Simulation summary

Task: estimate the HSE06 result for Os on Ga's site in wurtzite GaN (P63mc) (charge 0, spin 1/2, about Cs symmetry).
Answer: total gallium spin population 0.10 electrons, total nitrogen spin population 0.27 electrons and total osmium spin population 0.64 electrons

Task: estimate the DD-PBE0 on HSE06 geometries result for the Zn–N complex (ZnGa–NO) in monoclinic Ga₂O₃ (defect charge +3, electron spin 1/2, Ga site with 4 bonds to O averaging 1.84 Å plus O site with 3 bonds to Ga averaging 1.91 Å, symmetry close to Cs).
Answer: total gallium spin population 0.03 electrons, total nitrogen spin population 0.66 electrons, total oxygen spin population 0.29 electrons and total zinc spin population 0.02 electrons

Q: What does HSE06 give for the Ti–Ga complex (TiMg–GaMg) in MgO (magnesium oxide) (spin-1/2 center with charge 0 and roughly C_2v symmetry) (remark: this charge is never the stable one)?
A: The total gallium spin population is -0.06 electrons, the total magnesium spin population is 0.02 electrons, the total oxygen spin population is 0.04 electrons and the total titanium spin population is 0.99 electrons.

Q: What does r2SCAN on HSE06 geometries give for Nb on Ga's site in zinc-blende GaP (F-43m) (charge +1, spin 1/2, about D2d symmetry)?
A: The total gallium spin population is 0.13 electrons, the total niobium spin population is 0.79 electrons and the total phosphorus spin population is 0.07 electrons.